DFT results

With r²SCAN, we obtain for the Si(Hf)–O(i) pair in HfZrO4 [Pc, No. 7] (polar orthorhombic phase, Hf and Zr in alternate (001) planes, charge +2, at a 4-fold site of O, C1 symmetry, atom: the defect's O with the longer distance to its nearest O, with 1 O, 2 Hf and 1 Zr as neighbours) an Einstein frequency along the stiffest axis (all other atoms fixed) of 681 cm-1, a middle principal Einstein frequency of the atom with the rest of the lattice held fixed of 442 cm-1 and a lowest principal Einstein frequency of the atom with the rest of the lattice held fixed of 400 cm-1.